Computed values

According to B2GP-PLYP-D3(BJ)//ωB97X-D3(BJ), gaseous CBr⁻ (triplet, anion of: bromomethylidyne radical) (remark: the singlet is spin-contaminated, so the true gap is probably about twice this) has a singlet–triplet electronic energy gap (ES − ET) of 0.41 eV.

At the PBE0-D3(BJ)//ωB97X-D3(BJ) level, gaseous CuI2⁺ (triplet, cation of: copper diiodide) (remark: the singlet is spin-contaminated, so the true gap is probably about twice this; a ground state's spin is unsure) shows a singlet–triplet electronic energy gap (ES − ET) of 0.04 eV.

At the ωB97M-V//ωB97X-D3(BJ) level, gaseous WF5⁻ (triplet, anion of: tungsten pentafluoride) (remark: the singlet is spin-contaminated, so the true gap is probably about twice this) shows a singlet–triplet electronic energy gap (ES − ET) of 0.24 eV.

According to B2GP-PLYP-D3(BJ)//ωB97X-D3(BJ), gaseous TiCl(NH3)⁺ (triplet, cation of: amminechlorotitanium) (remark: the singlet is spin-contaminated, so the true gap is probably about twice this) has a singlet–triplet electronic energy gap (ES − ET) of 0.43 eV.

At the PBE0-D3(BJ)//ωB97X-D3(BJ) level, gaseous IrH2F2⁺ (triplet, rearranged, cation of: difluorodihydridoiridium) (remark: the singlet is spin-contaminated, so the true gap is probably about twice this) shows a singlet–triplet electronic energy gap (ES − ET) of 0.28 eV.

At the ωB97M-V//ωB97X-D3(BJ) level, gaseous PtOBr⁺ (triplet, cation of: bromooxoplatinum) (remark: the singlet is spin-contaminated, so the true gap may differ much) shows a singlet–triplet electronic energy gap (ES − ET) of 0.35 eV.

According to PBE0-D3(BJ)//ωB97X-D3(BJ), gaseous Nb(O)Me2⁻ (triplet, anion of: dimethyloxoniobium) (remark: a ground state's spin is unsure) has a singlet–triplet electronic energy gap (ES − ET) of 0.17 eV.

At the PBE0-D3(BJ)//ωB97X-D3(BJ) level, gaseous Co(SiH3)(CO)2 (name: dicarbonyl(silyl)cobalt) (remark: a ground state's spin is unsure) shows a singlet–triplet electronic energy gap (ES − ET) of 0.23 eV.